When the gas-phase ligand exchange GeCl4 + SiH2I2 → GeCl3I + SiH2ClI is calculated with ωB97X-D3(BJ), the Ge-Cl distance (reacting bond in the first reactant) is 2.11 Å, the Ge-Cl Mayer bond order (reacting bond in the first reactant) is 1.12, the Hirshfeld charge on the Ge in the first reactant is 0.42 e, the Si-I distance (reacting bond in the second reactant) is 2.41 Å, the Si-I Mayer bond order (reacting bond in the second reactant) is 1.18 and the Hirshfeld charge on the Si in the second reactant is 0.24 e.
We ran ωB97X-D3(BJ) on the gas-phase transition structure for abstraction by H from GeCl4, forming GeCl3 and HCl (on the doublet potential energy surface) and found that its Ge-Cl distance (breaking bond) is 2.25 Å, its Ge-Cl Mayer bond order (breaking bond) is 0.83, its H-Cl distance (forming bond) is 1.63 Å and its H-Cl Mayer bond order (forming bond) is 0.34.
When gaseous GeCl3I is calculated with PBE0-D3(BJ), the Ge-Cl distance (centre to ligand) is 2.122 Å, the Ge-I distance (centre to ligand) is 2.476 Å, the intrinsic atomic orbital charge on the central Ge is 0.86 e and the Bader charge on the central Ge is 1.74 e.
When gaseous GeCl⁻ (triplet, anion of: chlorogermylidyne radical) is calculated with ωB97X-D3(BJ), the Ge-Cl distance is 2.341 Å.